- trigonal MnHfBr6 (space group P-31c): HSE calculated VBM–CBM gap 3.8 eV
- orthorhombic Y4C5 (space group Pbam): r²SCAN elongation of the equilibrium morphology 1.15, Wulff shape flatness 1.31, percentage area of the main crystallographic form in the equilibrium habit 41 %, surface energy weighted by Wulff facet area fractions 1.20 J m-2, E_f of a 5 nm nanoparticle -0.311 eV/atom, Wadell sphericity of the Wulff polyhedron 0.90
- Sr5Nb5O17 (space group Immm): r²SCAN crystal density 5.22 g/cm3, decomposition energy ΔEd (compound minus competing phases) -1 meV atom⁻¹, cohesion energy 6.50 eV/atom, N(EF) 0.09 per eV per atom
- 2H-WSe2 (space group P6_3/mmc): an optimally tuned hybrid (PBE-based) short-range HFX fraction αSR (tuned) 6.0 %, position variance ⟨r²⟩ − ⟨r⟩² of the tuning Wannier function 4.36 Å²
- orthorhombic Gd2Ni3 (space group Cmce): r²SCAN B0 101 GPa
- orthorhombic Rb2AgVSe4 (space group Fddd), start: r²SCAN: G0W0 from r2SCAN lowest direct r2SCAN+G0W0 bandgap 2.42 eV, minimum direct gap minus fundamental gap from G0W0 on top of r2SCAN 0.12 eV
- cubic Sc12Ni6Te (space group Im-3): r2SCAN+rVV10 crystal density 4.64 g/cm3, decomposition energy ΔEd (compound minus competing phases) 26 meV atom⁻¹, cohesion energy 4.78 eV/atom, N(EF) 0.72 per eV per atom
- tetragonal Zr2Sb(112) surface (space group I4/mmm): r²SCAN work function Φ 3.8 eV
- monoclinic GaSiO3 (space group P2_1): r2SCAN+rVV10 mean atomic volume 14 A^3/atom
- orthorhombic BaPbBi4Nb4O18 (space group Amm2): r²SCAN mean atomic volume 14 A^3/atom
- Ba4Sn11NbO16 (space group Pm): HSE calculated VBM–CBM gap 1.1 eV
- cubic In8SbP7 (space group F-43m): r²SCAN crystal density 4.86 g/cm3, decomposition energy ΔEd (compound minus competing phases) 30 meV atom⁻¹, cohesion energy 3.17 eV/atom
- tetragonal Zn2SiS4 (space group I-42m): G0W0 with the Wannier-Mott model (from r2SCAN) (remark: estimated for the indirect exciton, with the direct one at 4.75 eV, and with the binding by the Wannier-Mott model) calculated G0W0+BSE optical gap 4.50 eV
- orthorhombic NbRhP (space group Pnma), interstitial He atom (He_{i}): r²SCAN M_tot(host cell + one He atom) − M_tot(host cell) 0.00 Bohr magnetons
- InSn2Br5 (space group I4/mcm): r2SCAN+rVV10 B0 19 GPa
- tetragonal GdPd2O4 (space group I4_1/a), neutral O vacancy (V_{O}): r²SCAN change in net spin moment caused by a single vacancy 0.40 Bohr magnetons
- tetragonal TaCuGa2 (space group P4/mmm): r2SCAN with the RPA's correction average E_f of a set of vacancies after RPA correction 1.01 eV
- monoclinic IrBiSb (space group P2_1/c): r²SCAN magnetic moment 0.0 μB/atom
- orthorhombic V5Sn (space group Cmmm): GGA-PBEsol surface energy weighted by Wulff facet area fractions 2.22 J m-2, percentage area of the main crystallographic form in the equilibrium habit 34 %, Wulff shape flatness 1.075, elongation of the equilibrium morphology 1.08, Wadell sphericity of the Wulff polyhedron 0.95, E_f of a 5 nm nanoparticle 0.202 eV/atom
- tetragonal Mn8Co (space group I4/mmm): r²SCAN mean atomic volume 14 A^3/atom
- monoclinic Mn9Co8ZnAl18 (space group C2/m): r²SCAN mean atomic volume 13 A^3/atom
- monoclinic ZnNi4O5(31-2) surface (space group C2/m): r²SCAN NH3 adsorption energy ΔE_ads in the molecular state from r2SCAN -0.88 eV
- La2MgGeO6 (space group R-3): HSE (remark: without LO-TO splitting) highest optical phonon frequency at Γ 732 1/cm
- tetragonal Mo3Si4 (space group I4/mmm): the RPA on formation and cohesion (on r2SCAN's orbitals) RPA formation energy -0.38 eV/atom, cohesive energy E_coh from ACFDT-RPA 5.65 eV/atom